Calculated properties

Task: estimate the binary-encounter-Bethe (BEB) theory on Hartree-Fock orbitals with an ωB97M-V threshold result for gaseous ZrCl2(OMe)2 (name: dichlorodimethoxozirconium) (remark: not checked against measurements).
Answer: electron-impact ionization rate coefficient (Maxwellian electrons, kT = 2 eV) 2.3e-16 m³/s

Task: estimate the LDA on r²SCAN+rVV10 geometries result for a free-standing (0001) film of 4 cation layers cut from hexagonal (P-3m1) La2O3 (indexed on a 3.9 × 3.9 × 6.1 Å cell, 2×2 cell, with 3 HF taken up on each face per 53 Å² cell) (remark: not checked against measurements; the film left that phase as it relaxed, and what it became depends on the search; the phase may yet survive in DFT).
Answer: excess energy per surface area (mean of both faces, relative to the crystal and free HF at 0 K) -1.170 J/m², energy relative to the bulk hexagonal (P-3m1) phase and free HF at 0 K -487.6 meV per cation and energy change from the bare film (per HF taken up, negative if favorable) -2.375 eV

Q: What does rev-vdW-DF2 give for CH$_3$C(CH$_2$)NCHCHN adsorbed on the Al-terminated NiAl(100) surface (remark: this method missed its lab check)?
A: The formation energy (against CH4(g), NH3(g) and H2(g)) is 3.15 eV.

Q: What does DD-PBE0 on HSE06 geometries give for the C$_\text{O}$–Cu$_\text{i}$ pair in alpha-quartz silicon(IV) oxide [P3$_2$21, No. 154] (charge +2, spin 1/2, about C1 symmetry, nucleus: O with 2 Si at 1.69 to 1.70 Å and 1 Cu at 1.89 Å, 3.24 Å from the atom with the most spin) (remark: may be spin-contaminated)?
A: The isotropic ¹⁷O hyperfine coupling a is 19.4 MHz, the axial ¹⁷O hyperfine coupling b (A∥ = a + 2b) is 4.56 MHz, the quadrupole coupling eQVzz/h of ¹⁷O is 5.55 MHz and the net spin on the atom (in its Voronoi cell) is -0.018 electrons.

Task: estimate the RPBE//rev-vdW-DF2 result for the reaction SiF2I* → SiF2* + I* on Si-terminated Mo5Si3(110) (remark: not checked against measurements).
Answer: reaction energy (each species adsorbed separately) -0.98 eV

Task: estimate the HISS result for Nb$_\text{C}$ in diamond (carbon) (total magnetic moment 0 μB for q = +1 and 1 μB for q = 0).
Answer: mass-weighted displacement ΔQ between the charge states (+1/0) 5.12 amu^½ Å and largest displacement of an atom between the charge states (+1/0) 0.50 Å

Q: What does rev-vdW-DF2//r²SCAN+rVV10 give for the removal of one surface atom as Ti(g) on rearranged bare C54-TiSi$_2$(001) carrying 0.6 adsorbed Br per nm² (1.57 nm² surface cell) (remark: not checked against measurements; a rebuilt layer, which a real surface needn't reach; an upper bound)?
A: The removal energy (at the easiest site found, with any ligands taken from the surface) is 7.16 eV.

Task: estimate the DFT-HSE06 result for fluorine on nitrogen's site in a stack of monoclinic HfO$_2$(010) sandwiched between TiN(001) electrodes with 7.5 more oxygen atoms per nm² (in the interfacial atomic layer of the electrode at interface 1, 5 Ti nearest neighbours, areal density 9.4×10¹³ cm⁻²) (remark: one site in one model; includes a wider rearrangement of the stack; only its sign was checked against measurements).
Answer: shift of the electron barrier (positive if the effective work function rises) 0.06 eV

Task: estimate the RPBE//rev-vdW-DF2 result for the H-transfer step from adsorbed C$_2$H$_5$ to the Rh(100) surface, C$_2$H$_5$* → CH$_3$CH* + H*.
Answer: activation barrier from the adsorbed reactant 0.31 eV

Task: estimate the r²SCAN+rVV10 result for the band of the C-H stretch of CH bonded to two C and Ru (the lower in wavenumber of 2 such; 2 modes per cell) at the reacting site after the step Ru(chd)(CO)3 → Ru(chd)(CO)2* + CO (chd = 1,3-cyclohexadiene) on (0001)-oriented β-Si$_3$N$_4$ with 6.0 NH$_2$ and 6.0 NH surface species per nm² (cell area 1.5 nm²) (remark: such values missed their lab check in r2SCAN+rVV10; the product may have lower forms).
Answer: harmonic wavenumber (intensity-weighted mean) 3106 cm-1, anharmonic wavenumber (Morse estimate) 2975 cm-1 and harmonic wavenumber with D in place of H 2288 cm-1

Q: What does HSE06 on r²SCAN geometries give for an In atom (with a share of the trapped electrons; neighbours O at 2.12, 2.19, 2.19, 2.32 and 2.34 Å; nearest metal In at 2.87 Å; 2.07 Å from the defect) at an O vacancy holding one H (charge -1; as H on metal; the missing O was bonded to 3 In; nearest metals In at 1.8 Å, In at 2.1 Å, In at 2.7 Å, In at 3.5 Å and In at 3.6 Å) in In-Zn-O in the amorphous phase (In:Zn at. ratio 2:1) (remark: such values missed their lab check, which had only other elements; a learned potential made the glass; it may ionize in a larger cell; metals trap two of the electrons, and in HSE06 such forms are almost never as stable as charge +1)?
A: The quadrupole coupling C_Q of ¹¹⁵In is 176 MHz and the field-gradient asymmetry η is 0.71.

Task: estimate the r²SCAN-D4//ωB97X-D3(BJ) result for the reactant complex of the gas-phase ligand exchange PtH2(CH3)Cp + BH3 → PtH3Cp + BH2CH3 (spin multiplicity 1) (remark: not checked against measurements).
Answer: enthalpy at 298 K relative to the separated reactants -51.4 kJ/mol